PET-OMat-S (machine-learned potential) predicts that rhombohedral Ta7Mo in #166 (remark: without LO-TO splitting) has a top optical phonon of 182 cm⁻¹. PBEsol gives HfMoO4 in I41/amd (remark: without LO-TO splitting) a top optical phonon of 676 cm⁻¹. SevenNet-0 (machine-learned potential) predicts that orthorhombic Pb3TeO4I2 in #38 (remark: without LO-TO splitting) has a top optical phonon of 511 cm⁻¹. PBEsol gives InGa2P2Sb in Cm (remark: without LO-TO splitting) a top optical phonon of 358 cm⁻¹.